First-principles data

a-SiCN:H (21 at.% H, Si46N32C26H28), reaction Si-H + H2 → Si-H + H2 of one molecule with one Si-H bond, at one 1.49 Å bond picked as typical, with the attacked Si bonded to 1 H, 1 N and 2 C, and the leaving H to 1 Si, in the product by r²SCAN+rVV10 (remark: the glass is a bond-switching model) => atoms-in-molecules (AIM) charge on the Si undergoing attack 2.80 e, AIM charge on the attacking hydrogen atom from the reactant molecule -0.67 e
borophosphosilicate glass with three B and two P to 14 Si (modelled as Si28B6P4O75), reaction Si-O + H2S → Si-SH + H-O of one molecule with one Si-O bond, at one 1.6 Å bond picked for a low product, with the attacked Si bonded to 4 O, and the leaving O to 1 B and 1 Si at an angle of 140° to the bond, before the molecule comes by r²SCAN+rVV10 (remark: the glass is a bond-switching model) => atoms-in-molecules (AIM) charge on the Si undergoing attack 3.28 e, leaving O Bader charge -1.62 e
hydrogen-free a-SiOC containing 9 at.% carbon (Si42C10O64 cell), reaction Si-C + CH3OH → Si-OCH3 + H-C of one molecule with one Si-C bond, at one 2.05 Å bond picked for a low transition state, with the attacked Si bonded to 2 O and 2 C, and the leaving C to 4 Si at angles of 100°, 101° and 113° to the bond, at the transition state by r²SCAN+rVV10 (remark: the glass is a bond-switching model) => atoms-in-molecules (AIM) charge on the Si undergoing attack 3.06 e, leaving C Bader charge -2.65 e, Bader charge of the molecule-derived O -1.34 e, transferred-H Bader charge 0.60 e
silicon-rich hydrogenated amorphous silicon nitride (SiN:H) with 13% H (modelled as Si52N56H16), reaction Si-Si + HCl → Si-Cl + H-Si of one molecule with one Si-Si bond, at one 2.43 Å bond picked for a low transition state, with the attacked Si bonded to 3 N and 1 Si, and the leaving Si to 1 H, 2 N and 1 Si at angles of 106°, 110° and 117° to the bond, before the molecule comes by r²SCAN+rVV10 (remark: the glass is a bond-switching model) => atoms-in-molecules (AIM) charge on the Si undergoing attack 2.22 e, leaving Si Bader charge 2.26 e
hydrogenated amorphous silicon, with 10% H (modelled as H12Si108), reaction Si-Si + CH3OH → Si-OCH3 + H-Si of one molecule with one Si-Si bond, at one 2.29 Å bond picked as typical, with the attacked Si bonded to 2 H and 2 Si, and the leaving Si to 4 Si at angles of 101°, 103° and 132° to the bond, at the transition state by r²SCAN+rVV10 (remark: a learned potential made the glass; other bonds change too; the highest of 2 saddles; the attacked bond doesn't fully break; a higher saddle may lie on the way) => atoms-in-molecules (AIM) charge on the Si undergoing attack 1.45 e, leaving Si Bader charge 0.02 e, Bader charge of the molecule-derived O -1.30 e, transferred-H Bader charge -0.42 e
amorphous SiOCN with 11% H (modelled as Si40O40N18C10H14), reaction Si-C + CH3OH → Si-OCH3 + H-C of one molecule with one Si-C bond, at one 1.84 Å bond picked as typical, with the attacked Si bonded to 1 O and 3 C, and the leaving C to 2 H and 2 Si at angles of 105°, 109° and 114° to the bond, with the molecule beside it, before it reacts by r²SCAN+rVV10 (remark: the glass is a bond-switching model) => atoms-in-molecules (AIM) charge on the Si undergoing attack 2.88 e, leaving C Bader charge -1.47 e, Bader charge of the molecule-derived O -1.18 e, transferred-H Bader charge 0.62 e